| Crystal | Symmetry | System | Theory | Remark | Bulk elastic modulus [GPa] |
|---|---|---|---|---|---|
| orthorhombic AlSnInSc | Pmmm | - | DFT-PBEsol | - | 72 |
| monoclinic PbSn3Ca2Te6 | C2 | - | DFT-PBEsol | doubtful: it relaxed to a cell whose proportions differ from the given one's by over 8% | 44 |
| monoclinic Mg3SSeTe | Cm | - | SevenNet-0 (machine-learned potential) | - | 42 |
| tetragonal Ga2AlCo2Ir | I4mm | - | DFT-PBEsol | - | 213 |
| tetragonal GaVO4 (gallium vanadate) | I-4 | - | GAM | - | 10 |
| orthorhombic In3ScO4Cl2Br2 | Fmm2 | - | HSE06+D3(BJ) | - | 41 |
| NiNb | P21/m | - | DFT-r2SCAN | - | 203 |
| trigonal Mo4NbV | P-3m1 | - | DFT-HSE06 | - | 259 |
| tetragonal CdZnAt4 | I-4 | superlattice period 1 + 1 | DFT-PBEsol | - | 10 |
| cubic TlSr | Pm-3m | - | PET-OMAD-S (machine-learned potential) | - | 27 |
| rhombohedral SnAu2Sb | R3m | - | DFT-PBEsol | - | 88 |
| ZrLiSi | P-6m2 | - | DFT-HSE06 | - | 107 |
| rhombohedral Ga5P4Sb | R3m | - | DFT-PBEsol | - | 74 |
| tetragonal In2AsSb | P-4m2 | - | PET-OMAD-S (machine-learned potential) | - | 45 |
| triclinic GaPSSe3 | P1 | - | DFT-r2SCAN | - | 23 |
| trigonal Ru4W3Ta2 | P-3m1 | - | DFT-PBEsol | - | 268 |